Computed values

Co2PdPtNi5 (space group Cm) by DFT (PBEsol) -> ΔE_mix vs. C2/m Co2Pt2Ni5 and C2/m Co2Pd2Ni5 -1.682 meV atom⁻¹, ν_H 0.305, longitudinal wave velocity of the polycrystalline aggregate 5.671 km s⁻¹, S-wave velocity of the polycrystalline material 3.002 km s⁻¹, Debye temperature (elastic) 442.6 K